{"formula": "melt-quenched amorphous InGaZnO4 (quench rate 3 K/ps)", "case": "O atom (bonded to 2 In and 2 Ga; 2.98 Å from the defect) at interstitial H (charge +1; as a hydroxyl; nearest metals Ga at 2.5 Å, Ga at 2.5 Å, In at 2.7 Å, In at 2.7 Å and In at 3.0 Å)", "xc": "HSE06 on r²SCAN geometries", "remark": "such values missed their lab check; a learned potential made the glass; the sign means little, as η is near 1", "quadrupole coupling C_Q of ¹⁷O [MHz]": 2.38}